First-principles data

r²SCAN on PBEsol geometries gives Rh solute substituting for W at the screw dislocation with Burgers vector 1/2⟨111⟩ in W in Im3̄m, no. 229 (1/2⟨111⟩ dislocation, line along ⟨111⟩, one defect every 8.2 Å along the dislocation) (remark: this method missed its lab check) a segregation energy to the dislocation, sign chosen so that positive means attraction of 1.12 eV.
r2SCAN meta-GGA predicts that interstitial C at the 90° Shockley partial in Si in Fd-3m (Burgers vector 1/6⟨112⟩, line along ⟨110⟩, glide plane (111), core structure: glide set, with the double-period reconstruction, one defect per 15.4 Å of line) (remark: this method missed its lab check) has an Eb to the dislocation (q = 0, Eb > 0 attractive) of 1.86 eV and an Eb to the dislocation (q = +1, Eb > 0 attractive) of 1.77 eV.
r2SCAN meta-GGA predicts that Hf on Ge's site at the 30° Shockley partial in Ge in Fd-3m (Burgers vector 1/6⟨112⟩, line along ⟨110⟩, glide plane (111), core structure: glide set, with its core atoms paired along the line, one defect per 16.1 Å of line) (remark: this method missed its lab check in Si) has an Eb to the dislocation (q = 0, Eb > 0 attractive) of 1.05 eV.
r2SCAN meta-GGA predicts that a missing gallium atom at the arsenic-terminated core of the 90° Shockley partial in GaAs in F4̄3m, no. 216 (Burgers vector 1/6⟨112⟩, line along ⟨110⟩, glide plane (111), core structure: glide set, with the double-period reconstruction, one defect per 16.0 Å of line) (remark: this method missed its lab check in Si; includes the potential of a charged line, which depends on the cell) has an Eb to the dislocation (Eb > 0 attractive), EF − E_VBM = 0.2 eV of 1.82 eV and an Eb to the dislocation (Eb > 0 attractive), EF − E_VBM = 0.82 eV of 1.90 eV.
dielectric-dependent r²SCAN hybrid on r²SCAN geometries predicts that interstitial Na at the C core of the basal 90° Shockley partial in SiC in P63mc (4H polytype, Burgers vector 1/3⟨1-100⟩, line along ⟨11-20⟩, glide plane (0001), core structure: glide set, with the double-period reconstruction, one defect per 12.3 Å of line) (remark: the same calculation in r2SCAN missed its lab check in Si) has an Eb to the dislocation (q = +1, Eb > 0 attractive) of 2.02 eV.
r²SCAN on PBEsol geometries predicts that P_Ru at the prismatic ⟨a⟩ edge dislocation in Ru in P6₃/mmc, no. 194 (slip vector 1/3⟨11-20⟩, slip plane (11̄00), dislocation line parallel to [0001], linear defect density 1 per 8.5 Å) (remark: this method missed its lab check in other metals) has a segregation energy to the dislocation, sign chosen so that positive means attraction of 2.27 eV.
r2SCAN meta-GGA predicts that vacancy on the N sublattice at a threading edge dislocation (Burgers vector a) of GaN in P6₃mc, no. 186 (Burgers vector 1/3⟨11-20⟩, line along [0001], glide plane (1-100), core structure: 5/7 ring, one defect per 10.4 Å of line) (remark: this method missed its lab check in Si) has an Eb to the dislocation (Eb > 0 attractive), EF − E_VBM = 1.14 eV of 2.68 eV and an Eb to the dislocation (Eb > 0 attractive), EF − E_VBM = 1.99 eV of 3.80 eV.
RPBE on PBEsol geometries gives Mn on Cu's site at the 1/2⟨110⟩ 60° dislocation in Cu in Fm-3m (Burgers vector 1/2⟨110⟩, line along ⟨110⟩, glide plane (111), one defect per 7.6 Å of line) (remark: the same calculation in r2SCAN missed its lab check) a segregation energy to the dislocation, sign chosen so that positive means attraction of 0.10 eV.
r²SCAN on PBEsol geometries gives the Ag vacancy at the 1/2⟨110⟩ edge dislocation line in Ag in Fm3̄m, no. 225 (1/2⟨110⟩(111) slip system, dislocation line along ⟨112⟩, one defect every 9.9 Å along the dislocation) (remark: this method missed its lab check) a segregation energy to the dislocation, sign chosen so that positive means attraction of 0.22 eV.
RPBE on PBEsol geometries predicts that cobalt replacing rhodium at the 60-degree (1/2)⟨110⟩ dislocation in Rh in Fm3̄m, no. 225 (1/2⟨110⟩(111) slip system, dislocation line along ⟨110⟩, one defect every 8.0 Å along the dislocation) (remark: the same calculation in r2SCAN missed its lab check in other metals) has a segregation energy to the dislocation, sign chosen so that positive means attraction of 0.26 eV.
RPBE on PBEsol geometries gives palladium replacing iridium at the 60-degree (1/2)⟨110⟩ dislocation in Ir in Fm3̄m, no. 225 (1/2⟨110⟩(111) slip system, dislocation line along ⟨110⟩, one defect every 8.1 Å along the dislocation) (remark: the same calculation in r2SCAN missed its lab check in other metals) a segregation energy to the dislocation, sign chosen so that positive means attraction of 0.43 eV.
r²SCAN on PBEsol geometries gives the C interstitial at a ⟨100⟩ edge dislocation in Mo in Im3̄m, no. 229 (dislocation with b = ⟨100⟩ lying along ⟨011⟩ in the (011) slip plane, defect–image distance 8.9 Å along the line) (remark: this method missed its lab check in other metals) a segregation energy to the dislocation, sign chosen so that positive means attraction of 2.65 eV.